GaAl2N3 (space group P4/nmm, no. 129), +2.4% (110) biaxial strain, out-of-plane dimension fixed by DFT-r2SCAN -> ⟨d_NN⟩ 2.038 Å, shortest center-to-vertex distance in the Al coordination polyhedron 2.028 Å, d_max from Al to its first coordination shell 2.119 Å
ordered Mg0.4Zn0.6Se (space group R3m, no. 160), constrained to the Mg2Zn3S5 lattice by DFT-r2SCAN -> ⟨d_NN⟩ 2.368 Å, mean distance d_avg of the 4 nearest atoms from the Se site 2.382 Å
SrAgO2 (space group C2/m, no. 12), [001] axis strained by +2.4%, remaining dimensions unchanged by DFT-r2SCAN -> ⟨d_NN⟩ 2.178 Å, shortest center-to-vertex distance in the Ag coordination polyhedron 2.057 Å, d_max from Ag to its first coordination shell 2.098 Å
SrMg2As2 (space group P-3m1, no. 164), constrained to the SrMg2P2 lattice by DFT-r2SCAN -> ⟨d_NN⟩ 2.709 Å, mean distance d_avg of the 4 nearest atoms from the As site 2.622 Å
ordered Rb2S0.5Se0.5 (space group R-3m, no. 166), constrained to the K4SSe lattice by DFT-PBEsol -> ⟨d_NN⟩ 3.188 Å, mean first-shell distance ⟨R⟩ for the Rb site 3.423 Å
ordered In0.25Ga0.25Al0.5N (space group Amm2, no. 38), -1.5% (001) biaxial strain, out-of-plane dimension fixed by DFT-r2SCAN -> ⟨d_NN⟩ 1.909 Å, shortest center-to-vertex distance in the In coordination polyhedron 2.075 Å, d_max from In to its first coordination shell 2.095 Å
ZrIrZnIn (space group F-43m, no. 216), [110] axis strained by +2%, remaining dimensions unchanged by DFT-r2SCAN -> ⟨d_NN⟩ 2.817 Å, shortest center-to-vertex distance in the In coordination polyhedron 2.816 Å, d_max from In to its first coordination shell 2.870 Å
InPbTe (space group R-3m, no. 166), constrained to the InGeTe lattice by r²SCAN+rVV10 -> ⟨d_NN⟩ 2.746 Å, mean distance d_avg of the 4 nearest atoms from the Pb site 2.777 Å